Computed values

NdPd2Sn2 (space group I4/mmm) by DFT-HSE06 (remark: doubtful: the run may have ended in a false, metastable or unconverged electronic or spin state) → magnetization M 0.75 μB/atom
monoclinic Mo₃Ni₄O₁₆W (space group C2) by BEEF-vdW → magnetization M 0.33 μB/atom
monoclinic AgCoI₄ (space group C2) by optB88-vdW → magnetization M 0.00 μB/atom
tetragonal Fe₂Pt₅Zn (space group I4/mmm), collinear AFM, moments changing sign from one (100) plane to the next by PBEsol+SOC → magnetization M 0.00 μB/atom
monoclinic F₁₂FeGe₂Mn₃ (space group C2) by PBE0 → magnetization M 1.06 μB/atom
rhombohedral BiFe₂O₆Sc (space group R3), ferromagnetic configuration by r2SCAN+rVV10 → magnetization M 1.00 μB/atom
tetragonal FeNiPd₂ (space group I4/mmm) by DFT-r2SCAN → magnetization M 1.17 μB/atom
Cr2ZrS4 (space group C2/m), spins alternating (010) planes by vdW-DF2 → magnetization M 0.00 μB/atom
VMnFe4 (space group F-43m), on the lattice of VMoFe4 by DFT-PBEsol (remark: doubtful) → magnetization M 1.52 μB/atom
tetragonal CrRaS₂ (space group P4/nmm), (001) in-plane biaxial strain of +4.5% by HISS → magnetization M 1.00 μB/atom
rhombohedral CdCl₆MnNa₂ (space group R3) by DFT-HSE06 → magnetization M 0.50 μB/atom
trigonal BaK₂MnO₈V₂ (space group P-3m1), (11-20) in-plane biaxial strain of -1% by DFT-r2SCAN → magnetization M 0.36 μB/atom
CsUZrTe5 (space group Pmma), +0.75% shear strain between [001] and [010] by PBEsol+D3(BJ)-ATM (remark: doubtful) → magnetization M 0.21 μB/atom
hexagonal CoNi₃ (space group P-6m2), (0001) in-plane biaxial strain of +1% by DFT-HSE06 → magnetization M 1.11 μB/atom; vs measured: unstrained Co0.25Ni0.75 (alloy, Fm-3m): saturation moment per atom 0.89 μB
tetragonal MnNa₂Se₄Si (space group P-4), (100) in-plane biaxial strain of +1% by HSE12 → magnetization M 0.00 μB/atom
InMnGaF6 (space group P312) by DFT-PBEsol → magnetization M 0.56 μB/atom